Q: What does r²SCAN+rVV10 give for CsSbAs (space group C2/m)?
A: The modulus of rigidity (G) is 11 GPa and the Young modulus is 28 GPa.

Q: What does r²SCAN+D4 give for GeAs2Te4 (space group R-3m)?
A: The modulus of rigidity (G) is 27 GPa and the Young modulus is 65 GPa.

Q: What does DFT-LDA give for sodium platinum silicide (NaPt2Si2) (space group I4/mmm)?
A: The modulus of rigidity (G) is 20 GPa and the Young modulus is 56 GPa.

Q: What does r2SCAN meta-GGA give for intermetallic TiW3 (space group Fm-3m)?
A: The modulus of rigidity (G) is 89 GPa and the Young modulus is 239 GPa.

Task: estimate the r²SCAN+rVV10 result for LiGa2SnSb (space group R3m).
Answer: modulus of rigidity (G) 34 GPa and Young modulus 82 GPa

Q: What does r²SCAN+rVV10 give for As2SeS2 (space group Pmn2_1)?
A: The modulus of rigidity (G) is 8 GPa and the Young modulus is 22 GPa.

Task: estimate the r²SCAN+rVV10 result for CsCuTeS3 (space group P2_13).
Answer: modulus of rigidity (G) 7 GPa and Young modulus 19 GPa

Q: What does r2SCAN meta-GGA give for magnesium scandium oxide (MgSc5O8) (space group R-3m)?
A: The modulus of rigidity (G) is 61 GPa and the Young modulus is 162 GPa.

Task: estimate the r2SCAN meta-GGA result for intermetallic TiNb4WSn2 (space group P-4m2).
Answer: modulus of rigidity (G) 29 GPa and Young modulus 83 GPa

Q: What does r²SCAN+rVV10 give for germanium monoselenide (space group P6_3mc)?
A: The modulus of rigidity (G) is 14 GPa and the Young modulus is 36 GPa.

Task: estimate the r2SCAN meta-GGA result for Ti8NbGa2SbH3 (space group P4/mmm).
Answer: modulus of rigidity (G) 47 GPa and Young modulus 126 GPa

Q: What does r²SCAN+rVV10 give for ZnBeSeS (space group R3m)?
A: The modulus of rigidity (G) is 44 GPa and the Young modulus is 111 GPa.

Task: estimate the r2SCAN meta-GGA result for magnesium titanium tin nitride (Mg8TiSn7N16) (space group P1).
Answer: modulus of rigidity (G) 65 GPa and Young modulus 167 GPa

Q: What does r2SCAN meta-GGA give for LaThSbSiO4 (space group Pbcm)?
A: The modulus of rigidity (G) is 50 GPa and the Young modulus is 131 GPa.

Task: estimate the r²SCAN+rVV10 result for cesium indium antimonide (Cs2InSb2) (space group Cmcm).
Answer: modulus of rigidity (G) 9 GPa and Young modulus 21 GPa

Q: What does r2SCAN meta-GGA give for CuRhSe4 (space group P21/c)?
A: The modulus of rigidity (G) is 47 GPa and the Young modulus is 120 GPa.